DFT-HSE06 predicts that antimony(V) oxide (Sb₂O₅) (space group C2/c) has a calculated smallest valence-to-conduction band separation at the same k-point of 2.43 eV. DFT-r2SCAN gives RhMn₃H (space group Ama2) a bulk modulus B0 of 115 GPa. r2SCAN+DMFT at 600 K with a fixed double counting, paramagnetic gives Al₂Fe₄TaSc (space group P4/mmm) (double counting: fixed, bands: r2scan, kelvin: 600) a DMFT spectral gap in the paramagnetic state of 0.0 eV, an effective mass enhancement from dynamical mean-field theory of 1.50, a γ_DMFT per f.u. of 46.5 mJ/(mol K²), a DMFT long-time local moment along one axis in the paramagnetic state, maximum over sites of 0.46 μB and a largest single-axis instantaneous local moment from dynamical mean-field theory of 1.71 μB. DFT-r2SCAN gives calcium fluorosilicate (CaSiF₆) (space group R3̄) a total magnetic moment per atom of 0.00 μ_B/atom. DFT-r2SCAN gives RuMnO₄ (space group I4₁md) a largest atomic magnetic moment of 2.47 μB, a magnetic polarization J of 0.00 T and an energy gain of the FM state over the most stable alternative spin configuration of -90 meV per magnetic atom. DFT-HSE06 gives AgK₅S₂ (space group I4/mcm) a calculated band gap Eg of 1.76 eV. r2SCAN+rVV10 gives Sn₃InSb (space group Cm) a formation energy per atom of 0.03 eV atom⁻¹. DFT-r2SCAN predicts that InTiCo₂ (space group P6₃/mmc) has a largest atomic magnetic moment of 1.42 μB, a magnetic polarization J of 0.00 T, a magnitude of the spin polarization at the Fermi level of 0.00 % and an energy gain of the FM state over the most stable alternative spin configuration of -27 meV per magnetic atom.